vdW-DF run on La2GeI2 (R-3m), P-for-Ge substitution, 1 in 7 (remark: doubtful: it includes the strain energy of another functional's geometry) finished: substitution energy = -1.62 eV
vdW-DF run on Fe2ZnAl (I4/mmm), Hg substituting for Zn, 1 in 9 (remark: doubtful: it includes the strain energy of another functional's geometry) finished: substitution energy = 1.23 eV
PBEsol run on ScRuNiZn (F-43m), Hf-for-Sc substitution, 1 in 8 finished: substitution energy = -0.48 eV
r2SCAN run on FeSi-type PdAl, Pt-for-Pd substitution, 1 in 16 finished: substitution energy = -0.46 eV
r2SCAN run on InSiTe3 (P-31m), Fe substituting for In, 1 in 6 (remark: doubtful: it includes the strain energy of another functional's geometry) finished: substitution energy = 1.42 eV
optB88-vdW run on B1 ZrN, Rh-for-Zr substitution, 1 in 16 (remark: doubtful: it includes the strain energy of another functional's geometry) finished: substitution energy = 4.66 eV
PET-MAD-S 1.6 (machine-learned potential) run on BeZn7Te8 (Amm2), Al-for-Zn substitution (site 1 of 4), 1 in 14 finished: substitution energy = 0.30 eV
HSE06 run on CuZnBi, Se-for-Bi substitution in a sheet, 1 in 8 (remark: doubtful: it includes the strain energy of another functional's geometry) finished: substitution energy = -0.64 eV
PET-OMat-S (machine-learned potential) run on YSnSe2O (Cmme), Zr-for-Y substitution, 1 in 6 (remark: doubtful: it includes the strain energy of another functional's geometry) finished: substitution energy = 0.38 eV
HSE06 run on RhSn2 (I4/mcm), Ni-for-Sn substitution, 1 in 16 (remark: doubtful: it includes the strain energy of another functional's geometry) finished: substitution energy = 1.33 eV
LDA run on AlSiCN (P3m1), Bi substituting for Si, 1 in 18 (remark: doubtful: it includes the strain energy of another functional's geometry) finished: substitution energy = 7.04 eV
SOGGA11 run on CaY2Au2CuIn3 (Cm), Li substituting for Au, 1 in 6 (remark: doubtful: it includes the strain energy of another functional's geometry) finished: substitution energy = 1.21 eV
r²SCAN+D3(BJ)-ATM run on CsRbAg2HfSe4 (P2), Ta substituting for Hf, 1 in 4 finished: substitution energy = 2.78 eV
LAK run on ferroelectric LiTaO3, As-for-Li substitution, 1 in 8 (remark: doubtful: it includes the strain energy of another functional's geometry) finished: substitution energy = 6.78 eV
PBEsol run on PdAl2 (Fm-3m), Pb-for-Al substitution, 1 in 32 (remark: doubtful) finished: substitution energy = 1.19 eV
LAK run on MgRh2 (Fd-3m), Ba-for-Mg substitution, 1 in 8 (remark: doubtful: it includes the strain energy of another functional's geometry) finished: substitution energy = 1.00 eV